| Formula | Space group | Case | Theory | Remark | Energy of substitution [eV] |
|---|---|---|---|---|---|
| PdSe₆Br₂ | #2 | point defect Cl_{Br}, 1 out of 6 | r²SCAN+D3(BJ)-ATM | doubtful: it includes the strain energy of another functional's geometry | -0.13 |
| Sn₆SiO₈ | #119 | point defect W_{Sn}, 1 out of 12 | LDA | doubtful: it includes the strain energy of another functional's geometry | 4.21 |